Q: What does r²SCAN give for C at the fcc Cu Σ17(410)[001] symmetric tilt grain boundary (substituting on the most compressed Cu site, one solute atom per 0.79 nm²) (remark: this method missed its lab check)?
A: The impurity segregation energy, bulk Cu interstitial site as zero (negative = exothermic segregation) is -0.22 eV.